compound, symmetry, system, functional, result, expt.
Co2PtNi9, P4/mmm, "Cu substituting for Ni (site 4 of 4), 11.1% Cu", DFT (PBE), lattice constant a 3.593 Å; lattice constant c 10.62 Å; mean distance from the doped site to its 12 nearest neighbours 2.513 Å; change in volume per atom 0.791 %, -
HfNbO4, P-4m2, -, DFT (PBE), lattice constant a 3.578 Å; lattice constant c 5.147 Å, -
tantalum nitride (TaN), -, "(10-10)-oriented film, roughly 7 angstroms thick", DFT-LDA, lattice constant a 2.876 Å; lattice constant b 5.148 Å; mean distance to the nearest neighbour 2.063 Å; height between the outermost atoms 5.557 Å, -
FeCl3, P312, -, rev-vdW-DF2, lattice constant a 6.035 Å; lattice constant c 17.24 Å; density 2.973 g/cm³; mean distance to the nearest neighbour 2.387 Å; mean spacing of the layers 5.746 Å, FeCl3 (R-3): density 2.898 g/cm³ (298 K)
NaCl-type magnesium selenide, -, -, DFT (PBE), lattice constant a 5.504 Å; density 4.114 g/cm³; mean distance to the nearest neighbour 2.752 Å; mean distance from Mg to its 6 nearest neighbours 2.752 Å, "a = 5.46 Å (rock salt, 300 K, X-ray diffraction), density 4.2 g/cm³ (rock salt)"
Ga4Al4N5P3, Pm, "C substituting for N (site 3 of 5), 10% C", DFT (PBE), lattice constant a 4.878 Å; lattice constant b 3.365 Å; lattice constant c 14.02 Å; mean distance from the doped site to its 4 nearest neighbours 1.991 Å; change in volume per atom 0.094 %, -
ordered PtSe1.5Te0.5, P3m1, -, PBE+D3(BJ), lattice constant a 3.851 Å; lattice constant c 9.709 Å; density 10.05 g/cm³; mean distance to the nearest neighbour 2.569 Å; mean spacing of the layers 9.709 Å, -
TaNbS2Te2, P-6m2, "bromine incorporated on the tellurium sublattice (Br_Te), dopant: Br, 12.5%", PBE+D3(BJ), lattice constant a 3.387 Å; lattice constant c 13.09 Å; mean distance from the doped site to its 3 nearest neighbours 2.646 Å; change in volume per atom 0.367 %, -
Ga2AlAs3, P3m1, "cadmium incorporated on the aluminum sublattice (Cd_Al) (site 2 of 2), 1 in every 6 substituted", DFT (PBEsol), lattice constant a 4.038 Å; lattice constant c 19.73 Å; mean distance from the doped site to its 4 nearest neighbours 2.573 Å; change in volume per atom 0.897 %, -
Sb2Se2Te, -, "Br substituting for Te in a sheet, 1 in 7", DFT (PBE), lattice constant a 4.175 Å; height between the outermost atoms 7.268 Å; mean distance from the doped site to its 6 nearest neighbours 3.279 Å; change in area per atom 1.127 %, -
In2SbBi, R3m, -, DFT (PBE), lattice constant a 4.769 Å; lattice constant c 23.37 Å; density 6.064 g/cm³; mean distance to the nearest neighbour 2.901 Å; shortest distance between two atoms 2.882 Å, -
Ga4Te2SeS, Cm, -, PBE+D3(BJ), lattice constant a 16.30 Å; lattice constant b 3.906 Å; lattice constant c 6.687 Å; density 5.050 g/cm³; mean distance to the nearest neighbour 2.480 Å; β of the conventional cell 94.90 °, -
lithium hydrosulfide (LiHS), Pmc2_1, "phosphorus incorporated on the sulfur sublattice (P_S) (site 1 of 2), 1 in every 8 substituted", DFT (r2SCAN), lattice constant a 6.057 Å; lattice constant b 4.028 Å; lattice constant c 7.781 Å; mean distance from the doped site to its nearest neighbour 1.428 Å; change in volume per atom 1.472 %, -
molybdenum diselenide (MoSe2), -, nanosheet, DFT (PBE), lattice constant a 3.320 Å; mean distance to the nearest neighbour 2.542 Å; height between the outermost atoms 3.338 Å; mean distance from Se to its 3 nearest neighbours 2.542 Å, -
CrTiHfN3, Imm2, -, DFT (PBE), lattice constant a 3.071 Å; lattice constant b 4.362 Å; lattice constant c 9.118 Å; density 8.711 g/cm³; mean distance to the nearest neighbour 2.117 Å; mean distance from Hf to its 6 nearest neighbours 2.191 Å, -
BaTaAu4Al4, P4mm, -, DFT (PBE), lattice constant a 4.326 Å; lattice constant c 10.81 Å, -
ordered Sc0.75Al0.25N, Pm-3m, "sulfur incorporated on the nitrogen sublattice (S_N) (next to 6 Sc), 1 in every 16 substituted", DFT (PBE), lattice constant a 4.481 Å; mean distance from the doped site to its 6 nearest neighbours 2.378 Å; change in volume per atom 3.489 %, -
Ca2GeO4, P21/c, "N substituting for O (site 2 of 4), 1 in 16", DFT (PBEsol), lattice constant a 5.890 Å; lattice constant b 8.321 Å; lattice constant c 9.178 Å; mean distance from the doped site to its nearest neighbour 1.822 Å; change in volume per atom 0.822 %, -
Fe2O3, R-3c, -, DFT (PBEsol), lattice constant a 4.700 Å; lattice constant c 13.21 Å; density 6.295 g/cm³; mean distance to the nearest neighbour 1.869 Å; shortest distance between two atoms 1.869 Å, "Fe2O3 (haematite, R-3c): density 5.2 g/cm³"
Ruddlesden-Popper Ba2PbO4, I4/mmm, "F substituting for O (2-fold site), 25% F", DFT (PBE), lattice constant a 4.485 Å; lattice constant c 13.89 Å; mean distance from the doped site to its nearest neighbour 2.499 Å; change in volume per atom 8.774 %, -
Au5Sb, R32, "Si substituting for Sb, 1 in 4", DFT (PBEsol), lattice constant a 5.122 Å; lattice constant c 14.08 Å; mean distance from the doped site to its 12 nearest neighbours 2.889 Å; change in volume per atom -0.982 %, -
HfZrPdPtSi2, Pmc21, -, DFT (PBEsol), lattice constant a 3.866 Å; lattice constant b 7.533 Å; lattice constant c 6.551 Å; density 10.92 g/cm³; mean distance to the nearest neighbour 2.553 Å; shortest distance between two atoms 2.453 Å, -
Li2FCl, P3m1, -, DFT (PBE), lattice constant a 3.555 Å; lattice constant c 5.682 Å; density 1.825 g/cm³; mean distance to the nearest neighbour 2.010 Å; shortest distance between two atoms 1.832 Å, -
Pb3SiC2, -, "fluorine incorporated on the carbon sublattice (F_C) (4-fold site) in a sheet, 1 in every 8 substituted", DFT (PBEsol), lattice constant a 3.307 Å; height between the outermost atoms 9.891 Å; mean distance from the doped site to its 4 nearest neighbours 2.593 Å; change in area per atom -2.760 %, -